1. a-GaZnO (Ga:Zn = 5:1), O atom (bonded to 3 Ga; 2.81 Å from the defect) at interstitial H (charge -1; as H on metal; nearest metals Ga at 1.6 Å, Ga at 1.6 Å, Ga at 2.9 Å, Ga at 3.0 Å and Ga at 3.3 Å): r2SCAN (remark: not checked against measurements; a learned potential made the glass; usually not the lowest form at this charge; without the cell's charged background, about 0.2 eV higher per unit of positive charge; with the core hole its sign may differ) initial-state contribution to the O 1s binding energy shift from the average over O atoms in the defect-free film 0.52 eV, ΔEB(O 1s, initial state) with respect to the same site in the defect-free cell -0.14 eV
2. a-GaZnO (Ga:Zn = 1:1), O atom (bonded to 2 Ga and 1 Zn; 3.39 Å from the defect) at an O vacancy (charge +2; the missing O was bonded to 2 Ga and 1 Zn; nearest metals Ga at 1.6 Å, Ga at 2.0 Å, Zn at 2.0 Å, Zn at 3.0 Å and Zn at 3.4 Å): r2SCAN (remark: not checked against measurements; a learned potential made the glass; includes a lasting rearrangement of the glass; without the cell's charged background, about 0.2 eV higher per unit of positive charge; with the core hole its sign may differ) initial-state contribution to the O 1s binding energy shift from the average over O atoms in the defect-free film -0.02 eV, ΔEB(O 1s, initial state) with respect to the same site in the defect-free cell 0.07 eV
3. a-InGaO (In:Ga = 2:1), O atom (bonded to 2 In and 1 Ga; 2.82 Å from the defect) at an O vacancy holding one H (charge +1; as H on metal; the missing O was bonded to 2 In and 1 Ga; nearest metals Ga at 1.9 Å, In at 2.1 Å, In at 2.4 Å, Ga at 3.0 Å and In at 3.1 Å): r2SCAN (remark: not checked against measurements; a learned potential made the glass; without the cell's charged background, about 0.2 eV higher per unit of positive charge; with the core hole its sign may differ) initial-state contribution to the O 1s binding energy shift from the average over O atoms in the defect-free film 0.42 eV, ΔEB(O 1s, initial state) with respect to the same site in the defect-free cell 0.38 eV
4. amorphous multicomponent oxide with In, Ga and Zn cations in a mole ratio of 10:1:1, O atom (neighbours In at 2.09 Å (which has 4 O), In at 2.11 Å (6 O), In at 2.14 Å (5 O); 2.74 Å from the defect) at interstitial H (charge -1; as H on metal; nearest metals In at 1.7 Å, In at 2.0 Å, In at 3.1 Å, In at 3.5 Å and Ga at 3.7 Å): r2SCAN (remark: not checked against measurements; a learned potential made the glass; usually not the lowest form at this charge; without the cell's charged background, about 0.2 eV higher per unit of positive charge; with the core hole its sign may differ) initial-state contribution to the O 1s binding energy shift from the average over O atoms in the defect-free film -0.33 eV, ΔEB(O 1s, initial state) with respect to the same site in the defect-free cell -0.43 eV
5. amorphous In-Ga-Zn oxide (In:Ga:Zn = 1:1:2), O atom (bonded to 1 Ga and 2 Zn; 3.01 Å from the defect) at an O vacancy (charge +2; the missing O was bonded to 2 In and 2 Zn; nearest metals Zn at 1.8 Å, In at 2.3 Å, In at 2.3 Å, Zn at 2.8 Å and Ga at 3.3 Å): r2SCAN (remark: not checked against measurements; a learned potential made the glass; without the cell's charged background, about 0.2 eV higher per unit of positive charge; with the core hole its sign may differ) initial-state contribution to the O 1s binding energy shift from the average over O atoms in the defect-free film 0.03 eV, ΔEB(O 1s, initial state) with respect to the same site in the defect-free cell 0.05 eV
6. amorphous In-Ga oxide (In:Ga = 1:2), O atom (bonded to 2 In and 1 Ga; 3.44 Å from the defect) at an O vacancy (charge 0; the missing O was bonded to 1 In and 2 Ga; nearest metals Ga at 1.5 Å, In at 1.9 Å, Ga at 2.4 Å, In at 3.2 Å and Ga at 3.6 Å): r2SCAN (remark: not checked against measurements; a learned potential made the glass; with the core hole its sign may differ) initial-state contribution to the O 1s binding energy shift from the average over O atoms in the defect-free film -0.19 eV, ΔEB(O 1s, initial state) with respect to the same site in the defect-free cell -0.09 eV
7. a-InGaO (In:Ga = 1:5), O atom (bonded to 3 Ga; 3.42 Å from the defect) at interstitial H (charge -1; as a hydroxyl; nearest metals In at 2.5 Å, Ga at 2.6 Å, Ga at 2.6 Å, In at 3.0 Å and Ga at 3.2 Å): r2SCAN (remark: not checked against measurements; a learned potential made the glass; metals trap two of the electrons, and in HSE06 such forms are almost never as stable as charge +1; without the cell's charged background, about 0.2 eV higher per unit of positive charge; with the core hole its sign may differ) initial-state contribution to the O 1s binding energy shift from the average over O atoms in the defect-free film 0.49 eV, ΔEB(O 1s, initial state) with respect to the same site in the defect-free cell 0.17 eV
8. a-InZnO (In:Zn = 1:5), O atom (neighbours Zn at 1.91 Å (which has 2 O), Zn at 2.00 Å (4 O), Zn at 2.09 Å (4 O), In at 2.24 Å (6 O); 2.84 Å from the defect) at an O vacancy (charge 0; the missing O was bonded to 1 In and 3 Zn; nearest metals Zn at 1.3 Å, Zn at 1.5 Å, Zn at 2.1 Å, In at 2.6 Å and In at 3.4 Å): r2SCAN (remark: not checked against measurements; a learned potential made the glass; includes a lasting rearrangement of the glass; with the core hole its sign may differ) initial-state contribution to the O 1s binding energy shift from the average over O atoms in the defect-free film 0.33 eV, ΔEB(O 1s, initial state) with respect to the same site in the defect-free cell 0.39 eV
9. amorphous In-Zn oxide (In:Zn = 5:1), O atom (bonded to 4 In; 2.69 Å from the defect) at interstitial H (charge -1; as H on metal; nearest metals In at 1.8 Å, In at 1.9 Å, In at 3.0 Å, In at 3.5 Å and Zn at 3.6 Å): r2SCAN (remark: not checked against measurements; a learned potential made the glass; usually not the lowest form at this charge; without the cell's charged background, about 0.2 eV higher per unit of positive charge; with the core hole its sign may differ) initial-state contribution to the O 1s binding energy shift from the average over O atoms in the defect-free film 0.43 eV, ΔEB(O 1s, initial state) with respect to the same site in the defect-free cell -0.04 eV
10. amorphous Ga2O3, O atom (bonded to 3 Ga; 3.85 Å from the defect) at interstitial H (charge +1; as a hydroxyl; nearest metals Ga at 2.5 Å, Ga at 2.5 Å, Ga at 2.7 Å, Ga at 2.9 Å and Ga at 3.1 Å): r2SCAN (remark: not checked against measurements; a learned potential made the glass; without the cell's charged background, about 0.2 eV higher per unit of positive charge; with the core hole its sign may differ) initial-state contribution to the O 1s binding energy shift from the average over O atoms in the defect-free film 0.44 eV, ΔEB(O 1s, initial state) with respect to the same site in the defect-free cell 0.20 eV
11. amorphous multicomponent oxide with In, Ga and Zn cations in a mole ratio of 1:3:2, O atom (bonded to 2 Ga and 1 Zn; 3.03 Å from the defect) at an O vacancy holding one H (charge -1; as H on metal; the missing O was bonded to 2 Ga and 1 Zn; nearest metals Ga at 1.5 Å, Ga at 1.6 Å, Zn at 2.0 Å, Ga at 3.5 Å and Zn at 3.5 Å): r2SCAN (remark: not checked against measurements; a learned potential made the glass; metals trap two of the electrons, and in HSE06 such forms are almost never as stable as charge +1; without the cell's charged background, about 0.2 eV higher per unit of positive charge; with the core hole its sign may differ) initial-state contribution to the O 1s binding energy shift from the average over O atoms in the defect-free film -0.06 eV, ΔEB(O 1s, initial state) with respect to the same site in the defect-free cell -0.08 eV
12. amorphous multicomponent oxide with In, Ga and Zn cations in a mole ratio of 5:1:6, O atom (bonded to 4 In; 3.52 Å from the defect) at interstitial H (charge -1; as H on metal; nearest metals Zn at 1.6 Å, In at 2.6 Å, Zn at 2.7 Å, Ga at 3.1 Å and Zn at 3.1 Å): r2SCAN (remark: not checked against measurements; a learned potential made the glass; usually not the lowest form at this charge; includes a lasting rearrangement of the glass; without the cell's charged background, about 0.2 eV higher per unit of positive charge; with the core hole its sign may differ) initial-state contribution to the O 1s binding energy shift from the average over O atoms in the defect-free film 0.29 eV, ΔEB(O 1s, initial state) with respect to the same site in the defect-free cell 0.13 eV